Within r²SCAN, Ti₂VMo₂ (space group #166) is found to have an E_f of -0.07 eV atom⁻¹. Li₂SrZn₂Ge₂ (space group #166) was studied in r²SCAN, where its magnetic moment per atom equals 0.00 μ_B/atom.